Calculated properties

Hf24N23 in P31m
functional: r2SCAN meta-GGA
shear modulus: 163 GPa
modulus of elasticity in tension: 406 GPa

TiRu$_4$Si$_3$ in I4$_1$/amd, (102) surface
functional: r2SCAN meta-GGA
workfunction: 4.76 eV

wolframite-type ScNbO$_4$
functional: DD-r²SCANH with spin-orbit coupling
difference between the lowest direct and fundamental band gaps (E$_{dir}$ − E$_g$) in DD-r2SCANH: 0.05 eV

Fe$_7$CoAl$_2$Si$_6$ in R-3m
functional: r2SCAN meta-GGA
theoretical density: 6.74 g/cm^3
energy above the lowest-energy combination of other phases: 12 meV atom⁻¹
cohesive energy per atom: 4.86 eV/atom
density of states at the Fermi energy: 0.12 per eV per atom

WB4 in P63/mmc, (10-12) surface
functional: r2SCAN meta-GGA
surface energy σ: 3.40 J/m^2

ZrMo$_8$O$_{26}$ in P-1
functional: r²SCAN+rVV10
static dielectric constant ε$_0$: 92.0

LiGaTi$_2$O$_6$ in R3
functional: DD-r²SCANH with spin-orbit coupling
difference between the lowest direct and fundamental band gaps (E$_{dir}$ − E$_g$) in DD-r2SCANH: 0.22 eV

YTaRu4SnGe in P4/mmm
functional: r2SCAN meta-GGA
K$_0$: 205 GPa

Sr$_{12}$Nd$_4$O$_{15}$ in Im-3m
functional: r2SCAN meta-GGA
theoretical density: 5.74 g/cm^3
energy above the lowest-energy combination of other phases: 100 meV atom⁻¹
density of states at the Fermi energy: 0.24 per eV per atom

1T-TiTe2 in P-3m1
functional: r²SCAN+D4
net spin moment: 0.00 Bohr magnetons per atom

YNb3O6 in P63/mcm
functional: Boltzmann equation in the hybrid HSE06
coherence fraction κ$_C$/κ$_L$ at room temperature (HSE06, BTE): 1.03 %
ratio of largest to smallest principal lattice thermal conductivity at room temperature from the phonon Boltzmann equation at the HSE06 level: 3.11
HSE06-BTE phonon thermal conductivity at room temperature, minimised over all directions: 12.09 W/m-K
mean frequency-normalised phonon linewidth at room temperature from HSE06 Boltzmann transport: 0.41 %
average lattice thermal conductivity at room temperature (HSE06): 29.1 W/m-K

Y2AsTe in R-3m
functional: r²SCAN+rVV10
shear modulus: 47 GPa
modulus of elasticity in tension: 118 GPa